Simulation summary

crystal, system, method, remark, result
adsorbate-free β-Si3N4(0001), "C atom (in C4H11NSi; bonded to 3 H and N; C-N 1.50 Å) of reacted SiMe3(NMe2) (split into C4H11NSi (on N and Si), H (on N) and CH3 (on Si)), at a coverage of 0.67/nm²", r²SCAN+rVV10, "the surface is metastable, as it has a lower form; other products may be lower", r(C-H) 1.09 Å; Δz above the uppermost heavy atom of the adsorbate-free surface 2.4 Å
V_O with 2 added F near the a-HfO2/a-In2O3 interface, "z = 1.3 Å into amorphous In2O3, with z = 0 at interface 1", HISS, one site in one model; shallow levels aren't counted, only stable charge state within the gap of amorphous In2O3 0.00 e
"oxygen interstitial at the Σ75 asymmetric grain boundary (3 -4 0)/(2 -11 10) in face-centered cubic iridium, misorientation angle 52.2°", "site ranked 1 of 132 by stability with a machine-learned interatomic potential (1 = most stable), 0.9 solute atoms/nm²", r2SCAN meta-GGA, not checked against measurements, energy of segregation from the most favorable bulk Ir site (negative for exothermic segregation) -2.08 eV
clean monoclinic HfO2(-111) slab, "F atom (bonded to 2 Hf of the surface) of reacted XeF2 (split into Xe (on Hf) and 2 × F (on Hf)), at a coverage of 0.76/nm²", PBEsol ΔSCF on r²SCAN+rVV10 geometries, not checked against measurements; other products may be lower, ΔEB(F 1s) relative to Xe-bonded F in XeF2 gas -1.23 eV